DFT results

We ran r²SCAN with HSE06 band edges on a Zr substitutional on Sc (Zr_Sc) in rhombohedral ScWN₃ (R3c) (host decomposition products as atomic reservoirs) and found that its defect formation energy at the valence band maximum (q = +1) is -1.95 eV and its defect formation energy at the valence band maximum (q = 0) is 0.49 eV.
When a vacancy on the Ag sublattice (V_Ag) in hexagonal KAg₅S₃ (P-62c) (6g site at (0.47, 0, 0), under growth conditions most favorable to the defect) is calculated with r²SCAN with HSE06 band edges, the defect formation enthalpy with the Fermi energy at midgap is 0.76 eV.
We ran r²SCAN+rVV10 on triclinic C₅H₅CoN₅O₃(100) surface (P-1) (outermost layer half a plane of H, subsurface half a plane of N, C, H, C, half a plane of C, H, C, N, O, C, half a plane of N, half a plane of H and N, from the bulk band edges) and found that its conduction band minimum below the vacuum level is 3.89 eV.
We ran hybrid DFT (HSE06) on interstitial Hf in Hf3O3N2 (Cm) and found that its charge-state transition level (+4/+3) referenced to the VBM is 2.60 eV, its charge-state transition level (+4/+3) under the CBM is 1.82 eV, its charge-state transition level (+3/+2) referenced to the VBM is 2.84 eV and its charge-state transition level (+3/+2) under the CBM is 1.58 eV.